Sr₃CaSb₂S (space group Immm) / r2SCAN+rVV10 / Sb 5s electron count per atom (filled states) 1.8 / DOS-weighted average of E − E_VBM over occupied Sb 5s states -8.04 eV / Sb 5p electron count per atom (filled states) 4.9 / DOS-weighted average of E − E_VBM over occupied Sb 5p states -1.16 eV / S 3p electron count per atom (filled states) 5.4 / DOS-weighted average of E − E_VBM over occupied S 3p states -3.82 eV
Lu₂Mo₃Si₄ (space group Pnma) / DFT-r2SCAN / atomic volume 16 A^3/atom
Cs₃U₂O₆(PO₄) (space group C2/c) / r2SCAN shifted to the HSE06 gap with spin–orbit coupling / principal refractive index at 589 nm (axis inclined 37° to c) 1.69 / refractive index n along [010] at λ = 589 nm 1.81 / refractive index n at 13° from [100] (λ = 589 nm) 1.83
POCl2F (space group P21/c) / r2SCAN+rVV10 / P-site Vzz -6.95 ×10²¹ V/m² / P-site field-gradient asymmetry parameter 0.22 / O-site Vzz 7.19 ×10²¹ V/m² / O-site field-gradient asymmetry parameter 0.10 / magnitude of the O quadrupole coupling constant 4.45 MHz / O NQR frequency ν_NQR (highest line) 1.33 MHz
Ti₂Ni₂In (space group P4₂/mnm) / DFT-r2SCAN / 11 component of the elastic stiffness tensor in Voigt notation 239 GPa / 12 component of the elastic stiffness tensor in Voigt notation 107 GPa / 13 component of the elastic stiffness tensor in Voigt notation 111 GPa / 33 component of the elastic stiffness tensor in Voigt notation 218 GPa / 44 component of the elastic stiffness tensor in Voigt notation 60.3 GPa / 66 component of the elastic stiffness tensor in Voigt notation 77.4 GPa
NaMn₂InCl₆ (space group C2/c) / r2SCAN+U+rVV10 / atomic volume 26 A^3/atom
V2Ir3Pt (space group Cmmm) / DFT-r2SCAN / 11 component of the elastic stiffness tensor in Voigt notation 463 GPa / 12 component of the elastic stiffness tensor in Voigt notation 223 GPa / 13 component of the elastic stiffness tensor in Voigt notation 229 GPa / 22 component of the elastic stiffness tensor in Voigt notation 478 GPa / 23 component of the elastic stiffness tensor in Voigt notation 212 GPa / 33 component of the elastic stiffness tensor in Voigt notation 473 GPa
VSe2 (space group Cmce) / r2SCAN+rVV10 shifted to the HSE06 gap / RI (long-wavelength limit) 3.87 / ε∞ 15.0 / real refractive index (589 nm) 4.03 / birefringence Δn at long wavelengths 0.764 / double refraction for 589 nm light 0.681 / absorption threshold for vertical transitions at α = 1 μm⁻¹ 0.91 eV
Cs3BaMg2F9 (space group P-3m1) / DFT-r2SCAN / calculated energy gap 7.7 eV
TlSn2MoF8 (space group P-1) / DFT-HSE06 / calculated direct gap Eg^dir 2.81 eV
Ag₂Ga₃Al₄ (space group C2/m) / DFT-r2SCAN / Ag-site Vzz -2.07 ×10²¹ V/m² / Ag-site field-gradient asymmetry parameter 0.63
Ti₂WFe₅B₂ (space group P4/mbm) / DFT-r2SCAN / volume-specific absorption cross-section σ_abs/V of a small sphere in H₂O (400–700 nm) 7.3 μm²/μm³ / volume-specific absorption cross-section σ_abs/V of a small sphere in H₂O (700–1350 nm) 1.6 μm²/μm³
CaYV2O6 (space group Pc) / r2SCAN+U shifted to the HSE06 gap / n (λ = 589 nm, E nearly ⊥ ab) 2.33 / refractive index n along [010] at λ = 589 nm 4.07 / refractive index n at 3° from [100] (λ = 589 nm) 4.88
PtP₂S₆ (space group R3) / r2SCAN+rVV10 / shortest P–S bond length 2.03 Å / shortest Pt–S bond length 2.42 Å
BaBe(PO4)F (space group Cc) / DFT-r2SCAN / Ba 5p electron count per atom (filled states) 5.9 / DOS-weighted average of E − E_VBM over occupied Ba 5p states -9.87 eV / P 3p electron count per atom (filled states) 1.1 / DOS-weighted average of E − E_VBM over occupied P 3p states -4.73 eV / O 2p electron count per atom (filled states) 5.1 / DOS-weighted average of E − E_VBM over occupied O 2p states -2.37 eV
C₄H₉Cl₃Sn (space group P2₁/m) / r2SCAN+rVV10 / mean Sn Bader volume 17.0 Å^3 / mean C Bader volume 9.6 Å^3 / mean H Bader volume 6.9 Å^3 / mean Cl Bader volume 32.9 Å^3
La₄PtAl (space group P2₁/m) / DFT-r2SCAN / shortest La–Pt bond length 2.82 Å / shortest La–Al bond length 3.21 Å
Tl₂Ac₂HfS₆ (space group C2/m) / r2SCAN+rVV10 / Tl 6s electron count per atom (filled states) 1.9 / DOS-weighted average of E − E_VBM over occupied Tl 6s states -4.19 eV / Tl 6p electron count per atom (filled states) 0.9 / Ac 6d electron count per atom (filled states) 1.7 / Ac 5f electron count per atom (filled states) 0.5 / DOS-weighted average of E − E_VBM over occupied Ac 5f states -2.97 eV
Ca₆RhCu₂ (space group P2₁/c) / DFT-r2SCAN / average Ca Bader charge 1.11 e / average Rh Bader charge -2.53 e / average Cu Bader charge -2.08 e
MnInHfS₃ (space group Cmcm) / DFT-r2SCAN / electronic density of states at the Fermi level N(EF) 0.29 per eV per atom
Na3Sc3HfO8 (space group R-3m) / DFT-r2SCAN / E_f -3.2 eV/atom
Co₅RhIr₄ (space group P1̄), 193Ir Mössbauer parameters / DFT-r2SCAN / average isomer shift relative to Ir metal 0.60 mm/s
Sr₂Pd₄AgGa₃ (space group P4̄m2) / DFT-r2SCAN / average Sr Bader charge 1.43 e / average Pd Bader charge -0.81 e / average Ag Bader charge -0.23 e / average Ga Bader charge 0.20 e
Zr₄Ir (space group I4/m) / DFT-r2SCAN / Zr 4d electron count per atom (filled states) 3.1 / occupied Zr 4d band centre relative to EF -1.71 eV / Ir 5d electron count per atom (filled states) 8.0 / occupied Ir 5d band centre relative to EF -3.33 eV